DFT results

SG4 gives the (101) surface of Rh5AgIn4 (space group P4/mmm) (12.5 Å film) a vacuum work function of 3.9 eV.

DFT (PBEsol) predicts that the (10-10) facet of CoIn6Bi2 (space group No. 189) (13.8 Å thick film) has a vacuum work function of 4.2 eV.

DFT (PBEsol) predicts that a film with its surfaces parallel to the (100) planes of CaCo2P2 (thickness ≈ 8 Å, indices referred to the ordered cell) has a vacuum work function of 3.9 eV.

DFT (PBEsol) predicts that the (110) surface of Ti2Ga3 (space group P4/m) (13.2 Å film) has a vacuum work function of 3.8 eV.

DFT (PBEsol) gives the (0 1 0) facet of Mg6Pd5Sn (space group No. 71) (10.0 Å thick film) a vacuum work function of 3.3 eV.

DFT-LDA predicts that the (1 1 0) facet of B20 PdAl (13.7 Å thick film) has a vacuum work function of 4.8 eV.

DFT (PBEsol) gives a film with its surfaces parallel to the (10-10) planes of ScZr2Zn6 (thickness ≈ 13 Å, indexed as {11-20} in the underlying hexagonal cell, Mg substituted for the outermost Zn) a vacuum work function of 3.9 eV.

r²SCAN+rVV10 predicts that the (1 1 0) facet of MgMnAu2 (space group No. 225) (6.8 Å thick film) has a vacuum work function of 4.3 eV.

r²SCAN+rVV10 predicts that the (1 1 0) facet of MgNbCo2 (space group No. 225) (8.4 Å thick film) has a vacuum work function of 4.4 eV.

DFT (PBEsol) predicts that the (1 0 1) facet of LaY2Sc2 (space group No. 127) (11.5 Å thick film) has a vacuum work function of 3.1 eV.

DFT-LDA predicts that a film with its surfaces parallel to the (110) planes of TiW2Mn (thickness ≈ 9 Å, Hf substituted for the outermost Ti) (remark: doubtful) has a vacuum work function of 4.8 eV.

HSE06 hybrid DFT gives the (0 1 0) facet of Ba3Ag2Sn2 (space group No. 12) (4.9 Å thick film) a vacuum work function of 1.6 eV.

DFT (PBEsol) gives the (11-20) facet of W2MoN3 (space group No. 187) (5.7 Å thick film) a vacuum work function of 4.5 eV.

DFT (PBEsol) predicts that a film with its surfaces parallel to the (110) planes of La2Sc (~10 Å thick) has a vacuum work function of 2.9 eV.

r²SCAN+D3(BJ)-ATM+SOC gives the (1 1 0) facet of TiNbRu2 (space group No. 123) (10.8 Å thick film) a vacuum work function of 4.5 eV.

HSE06 hybrid DFT gives the (1 0 0) facet of AuCu2Zn (space group No. 119) (5.6 Å thick film) a vacuum work function of 4.4 eV.

HSE03 predicts that a film with its surfaces parallel to the (100) planes of Ca2Ni2Ge (roughly 9 angstroms thick, using the ordered phase's crystallographic axes, outermost calcium atoms replaced by lithium) has a vacuum work function of 3.4 eV.

HSE06 hybrid DFT gives the P_Se defect (next to 3 Sn) in a sheet of Sn3TeSe8 (1 out of 24) a vacuum work function of 5.9 eV.

r²SCAN+SOC predicts that the (100) surface of BaZnAlSi2 (space group I-4m2) (8.9 Å film) has a vacuum work function of 3.4 eV.

DFT (PBEsol) predicts that the (10-10) facet of BaAu5 (space group No. 191) (8.0 Å thick film) has a vacuum work function of 4.4 eV.

DFT (PBEsol) predicts that the (11-20) facet of IrRh2Ni2Al5 (space group No. 160) (4.2 Å thick film) has a vacuum work function of 4.9 eV.

DFT (PBEsol) gives the (10-10) facet of LiTl2TiCl6 (space group No. 148) (6.0 Å thick film) a vacuum work function of 4.2 eV.

r²SCAN+rVV10 predicts that the (1 0 0) facet of Ni4Au2Sn7 (space group No. 12) (19.7 Å thick film) has a vacuum work function of 4.6 eV.

HSE06 hybrid DFT gives the (0 0 1) facet of cementite-type Cr3C (6.7 Å thick film) a vacuum work function of 4.5 eV.

DFT (PBEsol) predicts that the (10-11) facet of Rh2Co3 (space group No. 166) (6.7 Å thick film) has a vacuum work function of 4.8 eV.

HSE06 hybrid DFT predicts that the (1 1 0) facet of RuNi3Al4 (space group No. 123) (4.2 Å thick film) has a vacuum work function of 4.8 eV.

DFT (PBEsol) predicts that the (1 0 0) facet of TaMo3CN (space group No. 44) (6.4 Å thick film) has a vacuum work function of 4.2 eV.

HSE06 hybrid DFT predicts that the (101) surface of V5Se4 (space group I4/m) (9.2 Å film) (remark: doubtful: the cells may differ in a second way, such as a distortion that only some of them made, so their differences needn't come from the stated change) has a vacuum work function of 4.3 eV.

DFT (PBEsol) predicts that the (0 1 0) facet of Sc6PAs5 (space group No. 12) (5.7 Å thick film) has a vacuum work function of 4.3 eV.

DFT (PBEsol) gives the V_In (q = 0) defect (5-fold site) in a sheet of BiIn3Te6 (40 atoms/cell) (remark: doubtful: the cells may differ in a second way, such as a distortion that only some of them made, so their differences needn't come from the stated change) a vacuum work function of 4.3 eV.

r2SCAN meta-GGA predicts that the (1 0 0) facet of Ir2PdSi2 (space group No. 127) (10.5 Å thick film) has a vacuum work function of 5.1 eV.

HSE06 hybrid DFT gives the (1 0 0) facet of BaLaAu4 (space group No. 119) (4.2 Å thick film) a vacuum work function of 3.2 eV.